PBEsol on rescaled r²SCAN geometries (VASP) run on Al (space group Fm-3m, cubic), Ge_Al at the (111) intrinsic stacking fault (remark: not checked against measurements) finished: segregation energy (on the site nearest the fault plane, negative if bound) = -0.063 eV
GGA-PBEsol run on LiTaO3 (space group R3c), LiNbO3-type structure, in shear on (01-12) along [0-111], other stresses relaxed finished: true shear stress (at 19.2% shear strain) = 13.1 GPa, true shear stress (at 21% shear strain) = 8.92 GPa
LAK on r²SCAN geometries run on amorphous In-Zn-O with In:Zn = 1:1, O atom (bonded to 4 In; 2.57 Å from the defect) at an O vacancy holding one H (charge +1; as H on metal; the missing O was bonded to 3 In and 1 Zn; nearest metals Zn at 2.0 Å, In at 2.2 Å, In at 2.2 Å, In at 2.7 Å and Zn at 3.3 Å) (remark: such values missed their lab check; a learned potential made the glass) finished: quadrupole coupling C_Q of ¹⁷O = 2.49 MHz
optB88-vdW//rev-vdW-DF2 run on reaction Cu(P(CH3)3)(Cp)* → Cu(P(CH3)3)* + (Cp)* on Al-terminated θ-CuAl2(001) (remark: the same calculation in rev-vdW-DF2 missed its lab check; the saddle has no imaginary mode on a rigid slab) finished: activation barrier from the adsorbed reactant = 0.03 eV, energy of the transition state relative to the gas-phase reactant = -1.91 eV